Simulation summary

OFR2 run on Al5Ga [Cmmm] finished: energy of formation = 0.03 eV per atom